First-principles data

* perovskite sodium manganese trifluoride: r2SCAN+U shifted to the HSE06 gap n∞ 1.45, ε∞ 2.09, index of refraction n for 589 nm light 1.46, birefringence in the long-wavelength limit 0.003, optical anisotropy Δn (589 nm) 0.003, Abbe number Vd 70 [experiment: refractive index = 1.425 (distorted perovskite, at 589 nm)]
* SrLaAuS3 in No. 63: r2SCAN shifted to the HSE06 gap n∞ 2.52, ε∞ 6.34, index of refraction n for 589 nm light 2.71, birefringence in the long-wavelength limit 0.059, optical anisotropy Δn (589 nm) 0.078, direct optical absorption onset E_onset at 1 μm⁻¹ 2.59 eV
* Po2Se in No. 186: r2SCAN+rVV10 shifted to the HSE06 gap n∞ 5.55, ε∞ 30.9, index of refraction n for 589 nm light 6.73, birefringence in the long-wavelength limit 0.036, optical anisotropy Δn (589 nm) 0.090, direct optical absorption onset E_onset at 1 μm⁻¹ 1.00 eV
* Sr7NbSi2N9 in P21/m: r2SCAN shifted to the HSE06 gap n∞ 2.26, ε∞ 5.12, index of refraction n for 589 nm light 2.39, birefringence in the long-wavelength limit 0.074, optical anisotropy Δn (589 nm) 0.129, direct optical absorption onset E_onset at 1 μm⁻¹ 2.73 eV
* YInI6 in No. 5: r2SCAN shifted to the HSE06 gap with spin–orbit coupling n∞ 2.21, ε∞ 4.88, index of refraction n for 589 nm light 2.44, birefringence in the long-wavelength limit 0.059, optical anisotropy Δn (589 nm) 0.136, direct optical absorption onset E_onset at 1 μm⁻¹ 2.28 eV
* MnC6O6N2H6S2F6 in No. 2: r2SCAN+U+rVV10 shifted to the HSE06 gap n∞ 1.55, ε∞ 2.39, index of refraction n for 589 nm light 1.56, birefringence in the long-wavelength limit 0.156, optical anisotropy Δn (589 nm) 0.165, Abbe number Vd 64
* C9H21CuIN3 in No. 2: r2SCAN+rVV10 shifted to the HSE06 gap n∞ 1.69, ε∞ 2.86, index of refraction n for 589 nm light 1.72, birefringence in the long-wavelength limit 0.081, optical anisotropy Δn (589 nm) 0.089, Abbe number Vd 34
* K2ThF6 in No. 71: r2SCAN shifted to the HSE06 gap n∞ 1.45, ε∞ 2.11, index of refraction n for 589 nm light 1.46, birefringence in the long-wavelength limit 0.017, optical anisotropy Δn (589 nm) 0.018, Abbe number Vd 95 [experiment: K2ThF6 (phase not stated): refractive index = 1.463 (at 589 nm, least principal value)]
* Sr2IF3 in No. 12: r2SCAN shifted to the HSE06 gap n∞ 1.72, ε∞ 2.95, index of refraction n for 589 nm light 1.75, birefringence in the long-wavelength limit 0.045, optical anisotropy Δn (589 nm) 0.052, Abbe number Vd 34
* Na2MnP5O15 in P21/m: r2SCAN+U shifted to the HSE06 gap n∞ 1.58, ε∞ 2.51, index of refraction n for 589 nm light 1.60, birefringence in the long-wavelength limit 0.064, optical anisotropy Δn (589 nm) 0.076, Abbe number Vd 41
* NdBrCl2 in No. 11: r2SCAN+rVV10 shifted to the HSE06 gap n∞ 1.99, ε∞ 3.95, index of refraction n for 589 nm light 2.03, birefringence in the long-wavelength limit 0.055, optical anisotropy Δn (589 nm) 0.060, Abbe number Vd 30
* Cu2GaAlS4 in No. 121: r2SCAN shifted to the HSE06 gap n∞ 2.46, ε∞ 6.06, index of refraction n for 589 nm light 2.64, birefringence in the long-wavelength limit 0.076, optical anisotropy Δn (589 nm) 0.065, direct optical absorption onset E_onset at 1 μm⁻¹ 2.24 eV